Relaxed structures from a DFT study of these cases:
- a 2-atom Ni cluster on W(110), with half a layer of O in threefold hollows (2×1)
- a single Ni adatom on W(110), with half a layer of O in threefold hollows (2×1)
- a 3-atom Ni cluster on W(110), with half a layer of O in threefold hollows (2×1)
- a 4-atom Ni cluster on W(110), with half a layer of O in threefold hollows (2×1)
- a 5-atom Ni cluster on W(110), with half a layer of O in threefold hollows (2×1)
- a 6-atom Ni cluster on W(110), with half a layer of O in threefold hollows (2×1)

They can include metastable forms and reference structures, such as a clean host or a free molecule. Learned potentials proposed many of the starting structures, and made any amorphous part.

A slab (Ni4O8W64, net moment 2.9 μB), relaxed in r2SCAN+rVV10 with the first 32 atoms held:
76
Lattice="10.9511 0 0 -3.6504 10.3248 0 0 0 26.4" pbc="T T F"
W 0.913 1.291 2
W 3.65 1.291 2
W 6.388 1.291 2
W 9.126 1.291 2
W 0 3.872 2
W 2.738 3.872 2
W 5.476 3.872 2
W 8.213 3.872 2
W -0.913 6.453 2
W 1.825 6.453 2
W 4.563 6.453 2
W 7.301 6.453 2
W -1.825 9.034 2
W 0.913 9.034 2
W 3.65 9.034 2
W 6.388 9.034 2
W 0 0 4.235
W 2.738 0 4.235
W 5.476 0 4.235
W 8.213 0 4.235
W -0.913 2.581 4.235
W 1.825 2.581 4.235
W 4.563 2.581 4.235
W 7.301 2.581 4.235
W -1.825 5.162 4.235
W 0.913 5.162 4.235
W 3.65 5.162 4.235
W 6.388 5.162 4.235
W -2.738 7.744 4.235
W 0 7.744 4.235
W 2.738 7.744 4.235
W 5.476 7.744 4.235
W 0.901 9.053 6.448
W 0.893 1.312 6.505
W 3.629 1.307 6.455
W 6.375 1.28 6.474
W 9.11 1.303 6.473
W -0.023 3.891 6.523
W 2.713 3.885 6.46
W 5.46 3.857 6.469
W 8.198 3.88 6.476
W -0.916 6.482 6.503
W 1.811 6.466 6.458
W 4.554 6.454 6.49
W 7.289 6.47 6.475
W 3.646 9.036 6.492
W 6.383 9.042 6.474
W -1.824 9.059 6.494
W 5.379 0.072 8.645
W 4.451 2.655 8.643
W 10.857 0.108 8.668
W 7.286 2.488 8.698
W 1.825 2.575 8.722
W 9.915 2.689 8.743
W 6.352 5.072 8.66
W 0.939 5.159 8.724
W 3.558 5.251 8.663
W 9.002 5.273 8.702
W 5.524 7.694 8.737
W 0.03 7.756 8.698
W 2.671 7.825 8.653
W 8.159 7.84 8.733
W -0.9 10.319 8.708
W 4.593 10.271 8.716
O 6.801 0.839 9.854
O 1.338 0.925 9.863
O 5.905 3.4 9.91
O 0.442 3.51 9.895
O 5.021 6.034 9.924
O 4.095 8.628 9.861
O -1.333 8.712 9.892
O -0.242 6.186 10.008
Ni 7.082 6.453 10.544
Ni 7.9 4.065 10.586
Ni -1.702 5.889 11.178
Ni 7.522 5.341 12.484

A slab (Ni4O8W64, net moment 0.1 μB), relaxed in r2SCAN+rVV10 with the first 32 atoms held:
76
Lattice="10.9511 0 0 -3.6504 10.3248 0 0 0 26.4" pbc="T T F"
W 0.913 1.291 2
W 3.65 1.291 2
W 6.388 1.291 2
W 9.126 1.291 2
W 0 3.872 2
W 2.738 3.872 2
W 5.476 3.872 2
W 8.213 3.872 2
W -0.913 6.453 2
W 1.825 6.453 2
W 4.563 6.453 2
W 7.301 6.453 2
W -1.825 9.034 2
W 0.913 9.034 2
W 3.65 9.034 2
W 6.388 9.034 2
W 0 0 4.235
W 2.738 0 4.235
W 5.476 0 4.235
W 8.213 0 4.235
W -0.913 2.581 4.235
W 1.825 2.581 4.235
W 4.563 2.581 4.235
W 7.301 2.581 4.235
W -1.825 5.162 4.235
W 0.913 5.162 4.235
W 3.65 5.162 4.235
W 6.388 5.162 4.235
W -2.738 7.744 4.235
W 0 7.744 4.235
W 2.738 7.744 4.235
W 5.476 7.744 4.235
W 8.225 3.895 6.442
W 7.304 6.483 6.436
W 0.882 1.305 6.509
W 3.63 1.281 6.462
W 6.377 1.263 6.489
W 9.1 1.301 6.509
W 0.007 3.893 6.488
W 2.737 3.875 6.478
W 5.458 3.879 6.48
W -0.907 6.481 6.488
W 1.822 6.453 6.452
W 4.555 6.457 6.481
W 0.89 9.033 6.455
W 3.625 9.031 6.503
W -1.853 9.059 6.501
W 6.353 9.066 6.483
W 7.302 2.651 8.614
W 6.471 5.206 8.616
W 2.645 7.711 8.637
W 5.348 0.018 8.737
W 10.789 0.138 8.731
W 4.543 2.522 8.665
W 1.836 2.579 8.74
W -0.95 2.772 8.74
W 0.898 5.192 8.681
W 3.574 5.168 8.702
W -1.871 5.298 8.695
W 0.002 7.742 8.711
W 5.498 7.674 8.685
W 8.119 7.876 8.667
W -0.934 10.296 8.716
W 4.454 10.181 8.837
O 1.353 0.899 9.89
O 0.532 3.586 9.905
O 5.089 5.992 9.924
O -0.453 6.135 9.891
O 4.095 8.443 9.852
O -1.429 8.655 9.874
O 3.326 3.507 9.964
O 6.523 0.077 10.312
Ni 8.862 1.542 10.399
Ni 7.973 3.876 10.467
Ni 5.499 4.016 10.491
Ni 6.218 1.833 10.555

A slab (Ni4O8W64, net moment 0.4 μB), relaxed in r2SCAN+rVV10 with the first 32 atoms held:
76
Lattice="10.9511 0 0 -3.6504 10.3248 0 0 0 26.4" pbc="T T F"
W 0.913 1.291 2
W 3.65 1.291 2
W 6.388 1.291 2
W 9.126 1.291 2
W 0 3.872 2
W 2.738 3.872 2
W 5.476 3.872 2
W 8.213 3.872 2
W -0.913 6.453 2
W 1.825 6.453 2
W 4.563 6.453 2
W 7.301 6.453 2
W -1.825 9.034 2
W 0.913 9.034 2
W 3.65 9.034 2
W 6.388 9.034 2
W 0 0 4.235
W 2.738 0 4.235
W 5.476 0 4.235
W 8.213 0 4.235
W -0.913 2.581 4.235
W 1.825 2.581 4.235
W 4.563 2.581 4.235
W 7.301 2.581 4.235
W -1.825 5.162 4.235
W 0.913 5.162 4.235
W 3.65 5.162 4.235
W 6.388 5.162 4.235
W -2.738 7.744 4.235
W 0 7.744 4.235
W 2.738 7.744 4.235
W 5.476 7.744 4.235
W 9.116 1.311 6.44
W 8.201 3.889 6.442
W 7.277 6.457 6.437
W 6.37 9.048 6.437
W 0.913 1.287 6.496
W 3.644 1.293 6.492
W 6.39 1.321 6.485
W -0.004 3.862 6.477
W 2.726 3.871 6.475
W 5.463 3.901 6.491
W -0.925 6.442 6.47
W 1.817 6.466 6.506
W 4.538 6.474 6.52
W -1.841 9.028 6.469
W 0.904 9.043 6.498
W 3.641 9.06 6.504
W 10.871 0.085 8.639
W 9.96 2.655 8.637
W 9.013 5.242 8.646
W 8.107 7.817 8.623
W 8.233 0.001 8.687
W 5.436 0.118 8.734
W 1.868 2.511 8.745
W 7.326 2.592 8.693
W 4.498 2.707 8.701
W 0.907 5.064 8.715
W 3.544 5.215 8.734
W 6.41 5.162 8.713
W -0.048 7.675 8.702
W 5.492 7.758 8.688
W 2.627 7.863 8.812
W -0.91 10.232 8.756
O 1.289 0.85 9.89
O 6.93 0.991 9.885
O 0.418 3.422 9.872
O 5.961 3.533 9.888
O -0.531 5.979 9.927
O -1.496 8.556 9.888
O 4.253 8.76 9.946
O 5.153 6.13 9.986
Ni 3.926 1.152 10.472
Ni 1.011 9.055 10.522
Ni 1.234 6.62 10.64
Ni 3.431 6.591 10.733

A slab (Ni4O8W64, net moment 1.2 μB), relaxed in r2SCAN+rVV10 with the first 32 atoms held:
76
Lattice="10.9511 0 0 -3.6504 10.3248 0 0 0 26.4" pbc="T T F"
W 0.913 1.291 2
W 3.65 1.291 2
W 6.388 1.291 2
W 9.126 1.291 2
W 0 3.872 2
W 2.738 3.872 2
W 5.476 3.872 2
W 8.213 3.872 2
W -0.913 6.453 2
W 1.825 6.453 2
W 4.563 6.453 2
W 7.301 6.453 2
W -1.825 9.034 2
W 0.913 9.034 2
W 3.65 9.034 2
W 6.388 9.034 2
W 0 0 4.235
W 2.738 0 4.235
W 5.476 0 4.235
W 8.213 0 4.235
W -0.913 2.581 4.235
W 1.825 2.581 4.235
W 4.563 2.581 4.235
W 7.301 2.581 4.235
W -1.825 5.162 4.235
W 0.913 5.162 4.235
W 3.65 5.162 4.235
W 6.388 5.162 4.235
W -2.738 7.744 4.235
W 0 7.744 4.235
W 2.738 7.744 4.235
W 5.476 7.744 4.235
W 9.109 1.299 6.436
W 8.189 3.874 6.432
W 7.286 6.464 6.44
W 6.378 9.051 6.443
W 0.904 1.291 6.488
W 3.632 1.297 6.486
W 6.375 1.311 6.487
W -0.014 3.864 6.487
W 2.718 3.882 6.508
W 5.453 3.891 6.502
W -0.924 6.445 6.476
W 1.809 6.459 6.495
W 4.557 6.483 6.484
W -1.828 9.034 6.497
W 0.901 9.04 6.49
W 3.648 9.063 6.483
W 10.869 0.081 8.646
W 9.913 2.65 8.634
W 9.024 5.233 8.62
W 8.131 7.828 8.638
W 8.236 0 8.689
W 5.397 0.109 8.716
W 7.306 2.565 8.694
W 4.471 2.668 8.727
W 6.404 5.149 8.689
W 3.587 5.307 8.736
W 5.502 7.741 8.689
W 2.693 7.862 8.711
W -0.888 10.282 8.741
W 1.823 2.533 8.774
W 0.9 5.13 8.756
W -0.005 7.674 8.754
O 1.322 0.863 9.882
O 6.865 0.94 9.884
O 5.947 3.51 9.876
O -0.61 6.001 9.901
O 5.111 6.127 9.895
O -1.445 8.62 9.881
O 4.194 8.712 9.881
O 0.275 3.363 9.971
Ni 3.035 3.885 10.522
Ni 1.282 8.781 10.504
Ni 2.11 6.313 10.579
Ni 0.979 4.411 11.393

A slab (Ni4O8W64, net moment 2.3 μB), relaxed in r2SCAN+rVV10 with the first 32 atoms held:
76
Lattice="10.9511 0 0 -3.6504 10.3248 0 0 0 26.4" pbc="T T F"
W 0.913 1.291 2
W 3.65 1.291 2
W 6.388 1.291 2
W 9.126 1.291 2
W 0 3.872 2
W 2.738 3.872 2
W 5.476 3.872 2
W 8.213 3.872 2
W -0.913 6.453 2
W 1.825 6.453 2
W 4.563 6.453 2
W 7.301 6.453 2
W -1.825 9.034 2
W 0.913 9.034 2
W 3.65 9.034 2
W 6.388 9.034 2
W 0 0 4.235
W 2.738 0 4.235
W 5.476 0 4.235
W 8.213 0 4.235
W -0.913 2.581 4.235
W 1.825 2.581 4.235
W 4.563 2.581 4.235
W 7.301 2.581 4.235
W -1.825 5.162 4.235
W 0.913 5.162 4.235
W 3.65 5.162 4.235
W 6.388 5.162 4.235
W -2.738 7.744 4.235
W 0 7.744 4.235
W 2.738 7.744 4.235
W 5.476 7.744 4.235
W 9.116 1.306 6.45
W 6.364 9.039 6.444
W 0.909 1.294 6.501
W 3.634 1.302 6.481
W 6.383 1.316 6.501
W -0.001 3.87 6.497
W 2.724 3.877 6.47
W 5.482 3.902 6.477
W 8.202 3.887 6.451
W -0.922 6.446 6.477
W 1.811 6.459 6.472
W 4.542 6.475 6.508
W 7.283 6.466 6.451
W -1.838 9.029 6.478
W 0.896 9.044 6.489
W 3.632 9.049 6.518
W 10.842 0.076 8.641
W 9.037 5.235 8.639
W 8.088 7.816 8.638
W 5.362 0.095 8.722
W 7.335 2.568 8.707
W 4.527 2.71 8.662
W 9.98 2.668 8.655
W 0.947 5.109 8.721
W 6.406 5.155 8.704
W 3.565 5.262 8.675
W -0.005 7.666 8.71
W 5.484 7.729 8.726
W 2.624 7.819 8.745
W -0.942 10.276 8.727
W 4.595 10.322 8.692
W 1.898 2.525 8.777
O 0.455 3.468 9.875
O 5.985 3.538 9.879
O -0.486 6.001 9.856
O 4.991 6.08 9.87
O -1.448 8.511 9.922
O 1.222 0.816 9.995
O 6.993 0.963 9.951
O 4.144 8.683 9.975
Ni 4.015 1.279 10.485
Ni 0.242 9.209 10.765
Ni 2.457 9.391 10.802
Ni 2.234 0.37 11.549

A slab (Ni4O8W64), relaxed in RPBE with the first 32 atoms held:
76
Lattice="10.9511 0 0 -3.6504 10.3248 0 0 0 26.4" pbc="T T F"
W 0.913 1.291 2
W 3.65 1.291 2
W 6.388 1.291 2
W 9.126 1.291 2
W 0 3.872 2
W 2.738 3.872 2
W 5.476 3.872 2
W 8.213 3.872 2
W -0.913 6.453 2
W 1.825 6.453 2
W 4.563 6.453 2
W 7.301 6.453 2
W -1.825 9.034 2
W 0.913 9.034 2
W 3.65 9.034 2
W 6.388 9.034 2
W 0 0 4.235
W 2.738 0 4.235
W 5.476 0 4.235
W 8.213 0 4.235
W -0.913 2.581 4.235
W 1.825 2.581 4.235
W 4.563 2.581 4.235
W 7.301 2.581 4.235
W -1.825 5.162 4.235
W 0.913 5.162 4.235
W 3.65 5.162 4.235
W 6.388 5.162 4.235
W -2.738 7.744 4.235
W 0 7.744 4.235
W 2.738 7.744 4.235
W 5.476 7.744 4.235
W 0.912 1.288 6.541
W 3.642 1.292 6.545
W 6.386 1.315 6.534
W 9.112 1.312 6.477
W -0.005 3.865 6.522
W 2.721 3.871 6.523
W 5.459 3.896 6.535
W 8.196 3.89 6.48
W -0.923 6.446 6.519
W 7.274 6.459 6.476
W -1.838 9.029 6.517
W 6.367 9.05 6.475
W 1.815 6.469 6.559
W 4.538 6.472 6.567
W 0.907 9.041 6.559
W 3.636 9.056 6.559
W 10.866 0.091 8.712
W 9.954 2.663 8.711
W 9.007 5.244 8.722
W 8.106 7.826 8.697
W 8.226 0.01 8.769
W 5.429 0.116 8.835
W 1.853 2.522 8.835
W 7.314 2.598 8.774
W 4.492 2.705 8.787
W 0.893 5.08 8.805
W 3.538 5.221 8.818
W 6.397 5.171 8.798
W -0.045 7.686 8.812
W 5.488 7.767 8.774
W 2.638 7.84 8.945
W -0.914 10.25 8.855
O 1.263 0.852 10.011
O 6.943 1.004 10.012
O 0.406 3.424 9.997
O 5.964 3.54 10.013
O -1.518 8.557 10.01
O -0.573 5.97 10.056
O 5.229 6.172 10.139
O 4.283 8.79 10.071
Ni 3.934 1.179 10.638
Ni 1.065 9.058 10.71
Ni 1.208 6.588 10.834
Ni 3.44 6.479 10.906

A slab (Ni4O8W64, net moment 0.6 μB), relaxed in RPBE with the first 32 atoms held:
76
Lattice="10.9511 0 0 -3.6504 10.3248 0 0 0 26.4" pbc="T T F"
W 0.913 1.291 2
W 3.65 1.291 2
W 6.388 1.291 2
W 9.126 1.291 2
W 0 3.872 2
W 2.738 3.872 2
W 5.476 3.872 2
W 8.213 3.872 2
W -0.913 6.453 2
W 1.825 6.453 2
W 4.563 6.453 2
W 7.301 6.453 2
W -1.825 9.034 2
W 0.913 9.034 2
W 3.65 9.034 2
W 6.388 9.034 2
W 0 0 4.235
W 2.738 0 4.235
W 5.476 0 4.235
W 8.213 0 4.235
W -0.913 2.581 4.235
W 1.825 2.581 4.235
W 4.563 2.581 4.235
W 7.301 2.581 4.235
W -1.825 5.162 4.235
W 0.913 5.162 4.235
W 3.65 5.162 4.235
W 6.388 5.162 4.235
W -2.738 7.744 4.235
W 0 7.744 4.235
W 2.738 7.744 4.235
W 5.476 7.744 4.235
W 0.894 1.302 6.545
W 3.63 1.305 6.478
W 6.378 1.286 6.53
W 9.108 1.293 6.523
W 2.697 3.888 6.495
W 5.458 3.865 6.521
W 8.186 3.857 6.511
W -0.907 6.476 6.543
W 1.802 6.468 6.516
W 4.564 6.455 6.54
W 7.288 6.465 6.524
W 3.655 9.033 6.543
W 6.39 9.031 6.529
W -1.819 9.051 6.541
W 0.899 9.052 6.494
W -0.022 3.88 6.553
W 5.396 0.091 8.719
W 10.875 0.091 8.75
W 4.446 2.649 8.706
W 3.544 5.245 8.713
W 8.993 5.218 8.716
W 2.705 7.861 8.719
W 2.758 0.021 8.782
W 7.293 2.505 8.837
W 1.807 2.601 8.787
W 9.939 2.682 8.832
W 6.347 5.071 8.804
W -2.727 7.817 8.834
W 0.054 7.77 8.816
W 4.602 10.275 8.81
W 0.922 5.211 8.901
W 5.563 7.68 8.853
O 6.806 0.84 9.992
O 1.347 0.944 9.969
O 5.796 3.387 9.992
O 0.476 3.505 10.05
O 4.916 5.999 10.005
O 4.129 8.621 9.993
O -1.27 8.801 10.039
O 0.67 6.558 10.439
Ni 8.452 3.958 10.678
Ni 7.458 6.353 10.658
Ni -1.098 6.133 10.788
Ni 8.489 5.41 12.544

A slab (Ni5O8W64, net moment 3.2 μB), relaxed in r2SCAN+rVV10 with the first 32 atoms held:
77
Lattice="10.9511 0 0 -3.6504 10.3248 0 0 0 26.4" pbc="T T F"
W 0.913 1.291 2
W 3.65 1.291 2
W 6.388 1.291 2
W 9.126 1.291 2
W 0 3.872 2
W 2.738 3.872 2
W 5.476 3.872 2
W 8.213 3.872 2
W -0.913 6.453 2
W 1.825 6.453 2
W 4.563 6.453 2
W 7.301 6.453 2
W -1.825 9.034 2
W 0.913 9.034 2
W 3.65 9.034 2
W 6.388 9.034 2
W 0 0 4.235
W 2.738 0 4.235
W 5.476 0 4.235
W 8.213 0 4.235
W -0.913 2.581 4.235
W 1.825 2.581 4.235
W 4.563 2.581 4.235
W 7.301 2.581 4.235
W -1.825 5.162 4.235
W 0.913 5.162 4.235
W 3.65 5.162 4.235
W 6.388 5.162 4.235
W -2.738 7.744 4.235
W 0 7.744 4.235
W 2.738 7.744 4.235
W 5.476 7.744 4.235
W 1.819 6.475 6.449
W 0.893 1.31 6.528
W 3.629 1.305 6.459
W 6.378 1.271 6.478
W 9.115 1.292 6.481
W -0.005 3.904 6.506
W 2.719 3.882 6.453
W 5.463 3.857 6.471
W 8.2 3.891 6.483
W 4.564 6.45 6.501
W -0.911 6.483 6.51
W 7.305 6.46 6.505
W 3.646 9.021 6.484
W 6.379 9.042 6.486
W -1.828 9.067 6.495
W 0.9 9.055 6.456
W 4.457 2.661 8.649
W 3.578 5.243 8.643
W 5.38 0.068 8.651
W 7.277 2.464 8.675
W 1.85 2.572 8.742
W 9.909 2.688 8.665
W 6.381 5.043 8.729
W 0.949 5.166 8.692
W 0.029 7.735 8.712
W 2.665 7.825 8.651
W -2.794 7.902 8.688
W 4.583 10.207 8.726
W -0.896 10.319 8.721
W 10.855 0.094 8.757
W 9.079 5.239 8.807
W 5.545 7.652 8.763
O 6.823 0.796 9.91
O 1.355 0.924 9.905
O 5.902 3.376 9.932
O 4.958 5.981 9.896
O -0.363 6.134 9.917
O 4.091 8.57 9.877
O -1.309 8.702 9.897
O 0.751 3.633 10.06
Ni 7.481 6.392 10.442
Ni 8.829 1.592 10.613
Ni 7.869 3.932 10.62
Ni -0.847 3.535 11.059
Ni 8.509 2.904 12.517

A slab (Ni5O8W64, net moment 2.8 μB), relaxed in r2SCAN+rVV10 with the first 32 atoms held:
77
Lattice="10.9511 0 0 -3.6504 10.3248 0 0 0 26.4" pbc="T T F"
W 0.913 1.291 2
W 3.65 1.291 2
W 6.388 1.291 2
W 9.126 1.291 2
W 0 3.872 2
W 2.738 3.872 2
W 5.476 3.872 2
W 8.213 3.872 2
W -0.913 6.453 2
W 1.825 6.453 2
W 4.563 6.453 2
W 7.301 6.453 2
W -1.825 9.034 2
W 0.913 9.034 2
W 3.65 9.034 2
W 6.388 9.034 2
W 0 0 4.235
W 2.738 0 4.235
W 5.476 0 4.235
W 8.213 0 4.235
W -0.913 2.581 4.235
W 1.825 2.581 4.235
W 4.563 2.581 4.235
W 7.301 2.581 4.235
W -1.825 5.162 4.235
W 0.913 5.162 4.235
W 3.65 5.162 4.235
W 6.388 5.162 4.235
W -2.738 7.744 4.235
W 0 7.744 4.235
W 2.738 7.744 4.235
W 5.476 7.744 4.235
W 3.635 1.312 6.441
W 2.712 3.887 6.447
W 1.805 6.465 6.449
W 0.902 9.055 6.44
W 0.902 1.329 6.491
W 6.381 1.274 6.473
W 9.115 1.297 6.489
W -0.028 3.9 6.523
W 5.465 3.853 6.475
W 8.2 3.88 6.497
W 4.557 6.432 6.473
W -0.919 6.493 6.492
W 7.29 6.466 6.488
W 3.652 9.024 6.493
W 6.381 9.048 6.489
W -1.827 9.075 6.495
W 5.399 0.061 8.635
W 4.451 2.641 8.637
W 3.541 5.221 8.64
W 2.652 7.82 8.643
W 2.758 0.028 8.695
W -0.051 0.158 8.712
W 7.295 2.439 8.722
W 1.819 2.597 8.707
W 6.364 5.023 8.709
W 0.918 5.167 8.716
W 9.021 5.32 8.727
W 5.45 7.597 8.714
W 0.023 7.759 8.691
W 8.126 7.875 8.713
W 9.92 2.7 8.761
W 4.629 10.22 8.762
O 6.808 0.798 9.867
O 1.425 0.989 9.9
O 5.861 3.352 9.892
O 0.448 3.53 9.902
O 4.962 5.933 9.91
O 4.064 8.544 9.902
O -0.283 6.181 10.011
O -1.163 8.78 9.99
Ni 6.53 8.965 10.444
Ni 8.094 4.028 10.467
Ni 7.241 6.481 10.511
Ni -1.625 5.912 11.353
Ni -2.351 8.204 11.374

A slab (Ni5O8W64, net moment 3.3 μB), relaxed in r2SCAN+rVV10 with the first 32 atoms held:
77
Lattice="10.9511 0 0 -3.6504 10.3248 0 0 0 26.4" pbc="T T F"
W 0.913 1.291 2
W 3.65 1.291 2
W 6.388 1.291 2
W 9.126 1.291 2
W 0 3.872 2
W 2.738 3.872 2
W 5.476 3.872 2
W 8.213 3.872 2
W -0.913 6.453 2
W 1.825 6.453 2
W 4.563 6.453 2
W 7.301 6.453 2
W -1.825 9.034 2
W 0.913 9.034 2
W 3.65 9.034 2
W 6.388 9.034 2
W 0 0 4.235
W 2.738 0 4.235
W 5.476 0 4.235
W 8.213 0 4.235
W -0.913 2.581 4.235
W 1.825 2.581 4.235
W 4.563 2.581 4.235
W 7.301 2.581 4.235
W -1.825 5.162 4.235
W 0.913 5.162 4.235
W 3.65 5.162 4.235
W 6.388 5.162 4.235
W -2.738 7.744 4.235
W 0 7.744 4.235
W 2.738 7.744 4.235
W 5.476 7.744 4.235
W 2.718 3.881 6.448
W 1.814 6.474 6.444
W 0.889 1.311 6.522
W 3.627 1.304 6.453
W 6.375 1.274 6.472
W 9.113 1.297 6.479
W -0.011 3.903 6.501
W 5.459 3.861 6.467
W 8.199 3.89 6.483
W -0.914 6.483 6.501
W 4.559 6.452 6.493
W 7.299 6.462 6.496
W 3.642 9.022 6.477
W 6.377 9.043 6.481
W -1.833 9.065 6.492
W 0.898 9.055 6.453
W 5.373 0.077 8.647
W 4.459 2.657 8.648
W 3.567 5.245 8.64
W 2.661 7.819 8.647
W 2.745 0.005 8.713
W 10.843 0.103 8.744
W 7.264 2.492 8.661
W 1.842 2.578 8.722
W 9.919 2.697 8.699
W 6.371 5.072 8.725
W 0.934 5.176 8.685
W 0.021 7.748 8.703
W 5.528 7.674 8.749
W 8.152 7.89 8.695
W 4.568 10.228 8.712
W 9.06 5.261 8.785
O 6.829 0.818 9.912
O 1.351 0.937 9.894
O 5.892 3.399 9.925
O 4.944 6.003 9.889
O -0.375 6.142 9.905
O 4.075 8.588 9.869
O -1.331 8.709 9.89
O 0.636 3.6 10
Ni 7.484 6.389 10.46
Ni 8.755 1.576 10.612
Ni 7.886 3.942 10.614
Ni -0.87 3.444 11.149
Ni 8.407 2.881 12.535

A slab (Ni5O8W64, net moment 3.3 μB), relaxed in r2SCAN+rVV10 with the first 32 atoms held:
77
Lattice="10.9511 0 0 -3.6504 10.3248 0 0 0 26.4" pbc="T T F"
W 0.913 1.291 2
W 3.65 1.291 2
W 6.388 1.291 2
W 9.126 1.291 2
W 0 3.872 2
W 2.738 3.872 2
W 5.476 3.872 2
W 8.213 3.872 2
W -0.913 6.453 2
W 1.825 6.453 2
W 4.563 6.453 2
W 7.301 6.453 2
W -1.825 9.034 2
W 0.913 9.034 2
W 3.65 9.034 2
W 6.388 9.034 2
W 0 0 4.235
W 2.738 0 4.235
W 5.476 0 4.235
W 8.213 0 4.235
W -0.913 2.581 4.235
W 1.825 2.581 4.235
W 4.563 2.581 4.235
W 7.301 2.581 4.235
W -1.825 5.162 4.235
W 0.913 5.162 4.235
W 3.65 5.162 4.235
W 6.388 5.162 4.235
W -2.738 7.744 4.235
W 0 7.744 4.235
W 2.738 7.744 4.235
W 5.476 7.744 4.235
W 2.718 3.88 6.449
W 1.814 6.472 6.444
W 0.888 1.311 6.522
W 3.626 1.302 6.452
W 6.375 1.275 6.472
W 9.112 1.297 6.481
W -0.011 3.902 6.5
W 5.459 3.862 6.467
W 8.199 3.889 6.483
W -0.914 6.483 6.497
W 4.559 6.45 6.492
W 7.298 6.461 6.495
W 3.642 9.022 6.476
W 6.376 9.042 6.481
W -1.834 9.065 6.491
W 0.899 9.055 6.454
W 5.373 0.078 8.648
W 4.46 2.655 8.648
W 3.568 5.244 8.64
W 2.661 7.816 8.646
W 2.744 0.006 8.713
W 10.842 0.102 8.745
W 7.263 2.495 8.66
W 1.843 2.577 8.72
W 9.914 2.701 8.708
W 6.377 5.074 8.728
W 0.934 5.174 8.687
W 5.525 7.675 8.746
W 0.023 7.75 8.702
W 8.15 7.89 8.698
W 4.565 10.226 8.708
W 9.066 5.267 8.773
O 6.834 0.817 9.915
O 1.351 0.935 9.895
O 5.889 3.399 9.917
O 4.947 6.002 9.888
O -0.373 6.144 9.9
O 4.074 8.585 9.869
O -1.333 8.706 9.89
O 0.636 3.594 10
Ni 7.507 6.368 10.466
Ni 8.749 1.55 10.612
Ni 7.96 3.928 10.607
Ni -0.821 3.354 11.194
Ni 8.41 2.847 12.54

A slab (Ni5O8W64, net moment 0.5 μB), relaxed in r2SCAN+rVV10 with the first 32 atoms held:
77
Lattice="10.9511 0 0 -3.6504 10.3248 0 0 0 26.4" pbc="T T F"
W 0.913 1.291 2
W 3.65 1.291 2
W 6.388 1.291 2
W 9.126 1.291 2
W 0 3.872 2
W 2.738 3.872 2
W 5.476 3.872 2
W 8.213 3.872 2
W -0.913 6.453 2
W 1.825 6.453 2
W 4.563 6.453 2
W 7.301 6.453 2
W -1.825 9.034 2
W 0.913 9.034 2
W 3.65 9.034 2
W 6.388 9.034 2
W 0 0 4.235
W 2.738 0 4.235
W 5.476 0 4.235
W 8.213 0 4.235
W -0.913 2.581 4.235
W 1.825 2.581 4.235
W 4.563 2.581 4.235
W 7.301 2.581 4.235
W -1.825 5.162 4.235
W 0.913 5.162 4.235
W 3.65 5.162 4.235
W 6.388 5.162 4.235
W -2.738 7.744 4.235
W 0 7.744 4.235
W 2.738 7.744 4.235
W 5.476 7.744 4.235
W 9.112 1.287 6.444
W 0.879 1.3 6.498
W 3.62 1.314 6.481
W 6.37 1.314 6.489
W -0.004 3.854 6.461
W 2.722 3.888 6.494
W 5.455 3.886 6.493
W 8.216 3.856 6.466
W -0.934 6.454 6.468
W 1.827 6.479 6.463
W 4.565 6.475 6.485
W 7.295 6.453 6.466
W -1.845 9.047 6.489
W 6.384 9.034 6.45
W 0.902 9.062 6.476
W 3.648 9.058 6.493
W 10.867 0.021 8.648
W 9.132 5.134 8.61
W 0.907 5.186 8.645
W -0.013 7.752 8.647
W 5.372 0.124 8.717
W 7.271 2.539 8.685
W 4.433 2.7 8.719
W 6.418 5.154 8.732
W 3.625 5.34 8.728
W 5.461 7.772 8.671
W 8.123 7.78 8.698
W 2.679 7.857 8.738
W -0.915 10.304 8.732
W 4.562 10.312 8.683
W 1.782 2.536 8.769
W 9.896 2.584 8.875
O 1.298 0.87 9.876
O 6.833 0.922 9.881
O 5.939 3.472 9.876
O 7.902 6.085 9.909
O 5.106 6.158 9.893
O -1.403 8.649 9.892
O 4.151 8.711 9.891
Ni 2.711 3.966 10.437
Ni -0.55 6.226 10.499
Ni 1.202 8.648 10.511
Ni 1.84 6.232 10.566
O -0.903 2.609 10.7
Ni 0.327 3.937 10.658
